Crystal & Space group & Case & Theory & Remark & Result \\
\hline
Y$_3$Sc$_3$RhSi$_2$ & P$\bar{6}$2m, hexagonal & - & r2SCAN+rVV10 & doubtful: it includes the strain energy of another functional's geometry & formation enthalpy -0.73 eV per atom \\
MgSc3Zn & Cmcm & (110) surface, 9.1 Å film & DFT (PBEsol) & - & surface formation energy 1.30 J/m² \\
TiRh$_2$Al & I4/mmm, tetragonal & - & DFT (PBEsol) & - & electronic DOS in a window of about ±0.4 eV centered on the Fermi energy 0.417 states/eV per atom \\
MgHg3Te4 & P-43m & Ga substituting for Hg, 1 in 12 & PBEsol+D3(BJ) & doubtful: it includes the strain energy of another functional's geometry & substitution energy 0.05 eV \\